DFT results

formula; symmetry; case; method; remark; result
cubic yttrium sesquioxide; -; diffusion of the N(O)-V(O) complex, path: the lowest for long-range travel, charge +1; hybrid DFT (HSE06); not checked against measurements; migration barrier 1.43 eV
CoSi; P213; interstitial Co; DFT (r2SCAN); this method missed its lab check on diffusion in compounds; "migration barrier 1.39 eV; sum of defect formation energy and migration barrier, stoichiometric crystal at 300 °C 5.86 eV"
zinc-blende GaP; F-43m; B migration by the interstitial mechanism, path: the lowest for long-range travel, charge +1; hybrid DFT (HSE06); not checked against measurements; "migration barrier 0.95 eV; migration volume ΔVm = ∂Em/∂P -4.9 Å3; rate of change of the diffusion barrier with equibiaxial tensile strain in the (001) plane, lowest value over orientations 6 meV/%; maximum ∂Em/∂ε_biax over orientations, (001) plane, tensile strain positive 81 meV/%; minimum strain derivative of the migration barrier over orientations, uniaxial stress along [110] (tensile strain positive) 3 meV/%; maximum strain derivative of the migration barrier over orientations, uniaxial stress along [110] (tensile strain positive) 62 meV/%"
molybdenum monophosphide; No. 187; vacancy-assisted Al migration, Mo-site substitutional–vacancy pair, vacancy also on the Mo site; optB86b-vdW on r2SCAN geometries; "not checked against measurements; a structure wasn't relaxed in its final electronic state; a saddle isn't fully relaxed; activation energies built on it missed their lab check"; "migration energy in the (001) plane 3.86 eV; upper-bound activation energy for migration in three dimensions 5.55 eV; energy of the highest solute–vacancy exchange transition state above the lowest-energy solute–vacancy pair 0.54 eV"
titanium disilicide; No. 70; In hopping between interstitial positions, a is the shortest and c the longest lattice vector; optB86b-vdW on r2SCAN geometries; not checked against measurements; "activation energy for migration in the [101̄] direction 1.51 eV; 3D migration barrier 1.55 eV; solution energy at the highest saddle point, relative to bulk In 5.35 eV"
diffusion of the N vacancy in bulk WC-type TaN; -; -; RPBE; not checked against measurements; migration energy 3.77 eV
diffusion of the interstitial H along the (112)[1-10] symmetric tilt grain boundary in C11b WSi2; -; -; DFT-PBEsol; not checked against measurements; "migration barrier Em, [11̄0] direction 0.84 eV; migration barrier Em, [111̄] direction 1.28 eV; migration barrier along the easiest direction, referenced to bulk 0.46 eV; migration barrier in the easiest direction minus the bulk's, plus the segregation energy -0.64 eV"
ScAl; No. 221; Al vacancy (VAl); RPBE; the same calculation in r2SCAN missed its lab check on diffusion in compounds; "migration barrier 1.76 eV; sum of defect formation energy and migration barrier, stoichiometric crystal at 300 °C 2.55 eV"
dititanium nitride; No. 136; Pt hopping between interstitial positions; optB86b-vdW on r2SCAN geometries; not checked against measurements; "activation energy for migration in the [001] direction 0.55 eV; 3D migration barrier 2.12 eV; solution energy at the highest saddle point, relative to bulk Pt 4.02 eV"
Ta₂AlC; No. 194; vacancy-assisted Ru migration, Al-site substitutional–vacancy pair, vacancy also on the Al site; optB86b-vdW on r2SCAN geometries; "not checked against measurements; activation energies built on it missed their lab check"; "migration energy in the (001) plane 0.93 eV; energy of the highest solute–vacancy exchange transition state above the lowest-energy solute–vacancy pair 0.93 eV"
diffusion of the O vacancy along the Σ5 (210)[001] symmetric tilt grain boundary in rock-salt MgO; -; defect charge state 0; DD-PBE0; "not checked against measurements; not relaxed in its magnetic state"; "migration barrier Em, [001] direction 3.06 eV; migration barrier Em, [12̄0] direction 3.38 eV; migration barrier along the easiest direction, referenced to bulk -1.88 eV; migration barrier in the easiest direction minus the bulk's, plus the segregation energy -2.46 eV"
diffusion of the Si self-interstitial in bulk CoSi2; -; -; r2SCAN+rVV10; "the same calculation in r2SCAN missed its lab check; the defect's lowest form includes an antisite, and might come apart"; migration energy 3.10 eV
3C-carborundum; No. 216; Ge hopping between interstitial positions, path: the lowest for long-range travel, charge +4; hybrid DFT (HSE06); not checked against measurements; "migration barrier 4.07 eV; migration volume ΔVm = ∂Em/∂P 3.4 Å3; rate of change of the diffusion barrier with equibiaxial tensile strain in the (001) plane, lowest value over orientations -228 meV/%; maximum ∂Em/∂ε_biax over orientations, (001) plane, tensile strain positive 16 meV/%; minimum strain derivative of the migration barrier over orientations, uniaxial stress along [110] (tensile strain positive) -150 meV/%; maximum strain derivative of the migration barrier over orientations, uniaxial stress along [110] (tensile strain positive) 14 meV/%"
zinc-blende InP; F-43m; Ga migration by the vacancy mechanism, path: the lowest for long-range travel, on In's site, paired with a vacancy of In, charge -3; DFT (r2SCAN); -; migration barrier 2.26 eV
molybdenum mononitride; No. 62; Mo vacancy (V(Mo)) diffusion, diffusion of a constituent element, unit-cell lengths b < c < a; PBEsol on r2SCAN geometries; "not checked against measurements; the perfect host can distort, which makes this less sure; a lower path may be missing; activation energies built on it missed their lab check"; 3D migration barrier 3.07 eV
diffusion of the interstitial O along the (211) twin boundary in θ-CuAl2; -; -; RPBE; not checked against measurements; "migration barrier Em, [011̄] direction 1.41 eV; Em in the plane, perpendicular to [011̄] 1.41 eV; migration barrier along the easiest direction, referenced to bulk 0.33 eV; migration barrier in the easiest direction minus the bulk's, plus the segregation energy -0.06 eV"
V adatom on the Al-terminated D0_22-Al₃V(101) surface; -; most stable termination, unreconstructed; DFT (r2SCAN); "this method missed its lab check on pure metals' adatoms; its lowest form is V on Al's site plus Al adatom; a lower path may exist; uses lower magnetic states in which it wasn't relaxed; this ideal face wouldn't be stable in equilibrium"; "migration energy perpendicular to [010] 2.37 eV; diffusion activation energy Q = E_f + Em across [010], stoichiometric crystal at 300 °C 2.62 eV; relative saddle energy (path ⊥ [010], unreconstructed defect taken as zero) 1.87 eV"
wurtzite aluminium nitride; -; diffusion of the Mg(Al)-V(Al) complex, path: the lowest for long-range travel within one plane, charge -4; DFT-PBEsol; "the pair may not be bound; not checked against measurements"; migration barrier 2.17 eV
diplatinum silicide; No. 139; Pt–Si vacancy pair; RPBE; "the same calculation in r2SCAN missed its lab check on diffusion in compounds; a lower path may exist"; "migration energy along the c axis 1.28 eV; c-axis diffusion activation energy Q, E_f + Em, stoichiometric composition at 300 °C 3.34 eV; diffusion barrier along [001] with the lowest metastable state along the pathway as the energy zero 1.11 eV"
ferroelectric orthorhombic hafnium(IV) oxide; -; Br hopping between interstitial positions, path: the lowest for long-range travel along one line, charge +1; hybrid DFT (HSE06); not checked against measurements; migration barrier 1.21 eV
copper; No. 225; vacancy-assisted Ag migration, Cu-site substitutional–vacancy pair, vacancy also on the Cu site; PBEsol on r2SCAN geometries; not checked against measurements; "3D migration barrier 0.81 eV; energy of the highest solute–vacancy exchange transition state above the lowest-energy solute–vacancy pair 0.68 eV; impurity–vacancy binding energy (positive if attractive) 0.14 eV"
diffusion of the Al interstitial or interstitialcy in bulk diamond-cubic Si; -; defect charge state +1; DD-PBE0; "not checked against measurements; no finite-size charge correction; not relaxed in its magnetic state"; migration energy 1.20 eV
molybdenum hemicarbide; No. 60; Co hopping between interstitial positions, b > c > a; optB86b-vdW on r2SCAN geometries; "not checked against measurements; a lower path may be missing"; "migration energy in the (010) plane 1.08 eV; 3D migration barrier 1.31 eV; solution energy at the highest saddle point, relative to bulk Co 4.27 eV"
tungsten monocarbide; No. 187; vacancy-assisted Ag migration, C-site substitutional–vacancy pair, vacancy also on the C site; DFT (r2SCAN); "not checked against measurements; an upper bound; activation energies built on it missed their lab check"; "migration energy in the (001) plane 3.78 eV; upper-bound activation energy for migration in three dimensions 5.08 eV; energy of the highest solute–vacancy exchange transition state above the lowest-energy solute–vacancy pair 1.65 eV"